DFT-PBEsol run on Cs4CrSe2S2 (space group C2, monoclinic) finished: largest spin moment on one atom = 1.912 μB, energy of mixing from Cs4CrSe4 and Cs4CrS4 in the I-42m structure = -0.336 meV/atom
DFT (r2SCAN) run on CsGdSe2 (space group R-3m, rhombohedral) finished: largest spin moment on one atom = 7.023 μB